First-principles data

formula & symmetry & case & theory & remark & electron-phonon resistivity at 300 K [μΩ cm] \\
\hline
SrPtAs & P63/mmc & - & r²SCAN & doubtful & 52.5 \\
LaCuZnGa2 & I-4m2 & - & GGA-PBEsol & - & 16.9 \\
Pt3Ni3Ge2Si & P-62m & - & r²SCAN & - & 23.5 \\
TiTaAuC & R3m & - & r²SCAN & - & 36.6 \\
Ti2SiN & R3m & - & r²SCAN & - & 11.8 \\
LaAgCuZn3 & P-6m2 & - & r²SCAN & - & 21.9 \\
LaScPS & R3m & cell parameters taken from LaYPS & r²SCAN & - & 26.0 \\
BaAuSi & Pmma & cell parameters taken from SrAuSi & GGA-PBEsol & - & 26.5 \\
Ta3VC2 & Pm & cell parameters taken from Ta3NbC2 & r²SCAN & - & 25.3 \\
ZrTiMoLi & F-43m & - & r²SCAN & - & 29.0 \\
Ta4V2C3 & P3m1 & - & r²SCAN & - & 24.8 \\
Li2IrGa & F-43m & - & r²SCAN & - & 7.0 \\
Sr2CdSn3 & Cm & - & r²SCAN & - & 106.7 \\
Hf2TiN & Immm & - & r²SCAN & - & 28.0 \\
CaCu & Pm-3m & - & r²SCAN & doubtful: two programs disagree under PBEsol & 13.0 \\
Li2Cu & I4/mmm & - & GGA-PBEsol & - & 8.4 \\
LaPt2Al2 & P4/mmm & cell parameters taken from LaPt2Zn2 & r²SCAN & - & 23.2 \\
Ta2HfAsP2 & Amm2 & cell parameters taken from Ta2NbAsP2 & r²SCAN & - & 50.4 \\
SrLaGe4 & I-4m2 & - & r²SCAN & - & 84.7 \\
HfVCN & P-6m2 & on the lattice of HfNbCN & GGA-PBEsol & doubtful & 55.9 \\
SrPtSi3 & I4mm & - & GGA-PBEsol & - & 21.0 \\
Ca2Ga2In & Immm & - & GGA-PBEsol & - & 30.0 \\
Ta4ZnGeC2 & P-6m2 & cell parameters taken from V4ZnGeC2 & GGA-PBEsol & - & 27.3 \\
TaRu & Pnma & - & r²SCAN & - & 52.5 \\
MgSr2Al7 & P-4m2 & - & GGA-PBEsol & - & 19.1 \\
Ca2Li3Ga & Cm & cell parameters taken from Ca2Au3Ga & r²SCAN & - & 93.5 \\
TiCu4Al & Cmmm & - & r²SCAN & - & 17.9 \\
Ti2AlSn & I-4m2 & - & GGA-PBEsol & - & 28.2 \\
L12 TiIr3 & - & - & r²SCAN & - & 12.8 \\
Zr3TiSi4 & Pm & - & GGA-PBEsol & - & 20.9 \\
CaCuSiGe2 & I4mm & - & r²SCAN & - & 18.0 \\
CuAl4Si & I41/amd & - & GGA-PBEsol & - & 12.4 \\